Simulation summary

At the HSE level, La$_2$BeB$_2$O$_7$ in P$\bar{4}$2$_1$m shows a magnetic moment of 0.00 μB/atom.

According to r²SCAN+U, AgCu$_3$O$_2$ (silver copper oxide) in R$\bar{3}$m has a magnetic moment of 0.00 μB/atom.

According to r²SCAN+U, Hg2Ni3TeO8 in P4332 (remark: the magnetic order is undecided) has a magnetic moment of 0.14 μB/atom.

According to HSE, Mg$_3$Be$_2$O$_2$N$_2$ in R$\bar{3}$m has a magnetic moment of 0.00 μB/atom.

According to r²SCAN, K$_2$Pd$_2$Ge (potassium palladium germanide) in Immm has a magnetic moment of 0.00 μB/atom.

According to r²SCAN, PtTaN$_2$ (platinum tantalum nitride) in P6$_3$/mmc has a magnetic moment of 0.00 μB/atom.

At the r²SCAN+rVV10 level, Na$_5$InSe$_4$ (sodium indium selenide) in Pbca shows a magnetic moment of 0.00 μB/atom.

At the HSE06+D3 level, HfNbN$_3$ (hafnium niobium nitride) in R$\bar{3}$ shows a magnetic moment of 0.00 μB/atom.

At the r²SCAN level, Cu$_4$AlSi (copper aluminum silicide) in P2$_1$/m shows a magnetic moment of 0.00 μB/atom.

At the r²SCAN+rVV10 level, Na$_5$(BrO$_3$)$_4$F·2H$_2$O in I4 shows a magnetic moment of 0.00 μB/atom.

At the r²SCAN level, Ca$_2$HfSnO$_6$ (calcium hafnium tin oxide) in R3 shows a magnetic moment of 0.00 μB/atom.

According to r²SCAN+D4, AgGeTe$_3$ in R3m has a magnetic moment of 0.00 μB/atom.

At the r²SCAN level, the Mg-Au-Zn compound MgAuZn$_2$ in F$\bar{4}$3m shows a magnetic moment of 0.00 μB/atom.

At the r²SCAN level, CoPtO$_3$ (cobalt platinum oxide) in R$\bar{3}$ shows a magnetic moment of 0.00 μB/atom.

At the r²SCAN+rVV10 level, rock-salt ScS in Fm-3m shows a magnetic moment of 0.00 μB/atom.

At the r²SCAN level, TlPdTe (thallium palladium telluride) in Pnma shows a magnetic moment of 0.00 μB/atom.